Compound  Theory  Remark  Result
a single Pb adatom on bare AlN(10-10)  rev-vdW-DF2  the same calculation in r2SCAN+rVV10 missed its lab check on barriers; assumes that the spin changes freely along the path  adatom migration barrier for hopping in the most favourable direction 0.212 eV; adatom migration barrier for hopping in the second most favourable direction 1.240 eV
atomic N on a single PtS$_{2}$ sheet (1T polytype, isolated adatom)  HSE06//r2SCAN+rVV10  the same calculation in r2SCAN+rVV10 missed its lab check on barriers; the adatom is metastable, as it's lower once it enters or rearranges the surface; it may sink or react before it hops  adatom migration barrier for hopping in the most favourable direction 1.870 eV
isolated W adatom on Ru(0001) with 25% Ge in the top layer  PBEsol  not checked against measurements; the added element's arrangement is assumed  adatom migration barrier for hopping in the most favourable direction 0.808 eV; surface exchange barrier 1.092 eV
single Rh adatom on TiN(111), with a full layer of O in the places of the next N, and H on one O in three  RPBE  the same calculation in r2SCAN+rVV10 missed its lab check on barriers; the search for paths was incomplete; a lower site may have been missed; the adatom is metastable, as it's lower once it enters or rearranges the surface; it may sink or react before it hops; a saddle lies slightly off the traced path; it has partly or wholly broken a bond of the surface; an idealized termination  adatom migration barrier for hopping in the most favourable direction 0.955 eV
S monomer on Pd(100)  PBEsol  the same calculation in r2SCAN+rVV10 missed its lab check on barriers  adatom migration barrier for hopping in the most favourable direction 1.389 eV
atomic Os on a single HfS$_{2}$ sheet (1T polytype, isolated adatom)  PBEsol  the same calculation in r2SCAN+rVV10 missed its lab check on barriers; assumes that the spin changes freely along the path  adatom migration barrier for hopping in the most favourable direction 0.625 eV
single Ir atom adsorbed on the Ag(111) surface at a biaxial tensile strain of 1.5%  RPBE  not checked against measurements; functionals disagree on its spin  adatom migration barrier for hopping in the most favourable direction 0.064 eV; surface exchange barrier 0.580 eV
single Ti adatom on single-layer WSe$_{2}$ with its in-plane lattice constant expanded by 3% in both directions  HSE06//r2SCAN+rVV10  the same calculation in r2SCAN+rVV10 missed its lab check on barriers  adatom migration barrier for hopping in the most favourable direction 0.419 eV
P_1 on clean TaC(100)  r2SCAN+rVV10  this method missed its lab check on barriers  adatom migration barrier for hopping in the most favourable direction 0.962 eV
Mn monomer on Ir(110)  PBEsol  the same calculation in r2SCAN+rVV10 missed its lab check on barriers  adatom migration barrier for hopping in the most favourable direction 0.532 eV; adatom migration barrier for hopping in the second most favourable direction 1.376 eV; surface exchange barrier 1.155 eV
individual lead atom adsorbed on Si(111) whose outermost atoms are each terminated by one chlorine atom  rev-vdW-DF2  the same calculation in r2SCAN+rVV10 missed its lab check on barriers  adatom migration barrier for hopping in the most favourable direction 0.335 eV
single Pt atom adsorbed on the Rh(111) surface at a biaxial tensile strain of 1.5%  r2SCAN+rVV10  not checked against measurements; the slab's magnetism may be an artefact  adatom migration barrier for hopping in the most favourable direction 0.192 eV
a single Pd adatom on bare α-Al2O3(0001)  rev-vdW-DF2  the same calculation in r2SCAN+rVV10 missed its lab check on barriers  adatom migration barrier for hopping in the most favourable direction 0.250 eV
atomic Cu on a single ZrS$_{2}$ sheet (1T polytype, isolated adatom)  rev-vdW-DF2  the same calculation in r2SCAN+rVV10 missed its lab check on barriers  adatom migration barrier for hopping in the most favourable direction 0.518 eV
Co monomer on Mg(0001)  PBEsol  the same calculation in r2SCAN+rVV10 missed its lab check on barriers  adatom migration barrier for hopping in the most favourable direction 0.022 eV; surface exchange barrier 0.123 eV
single Mn adatom on monolayer h-BN under 1.5% of biaxial tension  rev-vdW-DF2  the same calculation in r2SCAN+rVV10 missed its lab check on barriers; a barrier under about 0.01 eV isn't resolved; a closer site of lower spin may have been missed  adatom migration barrier for hopping in the most favourable direction 0.001 eV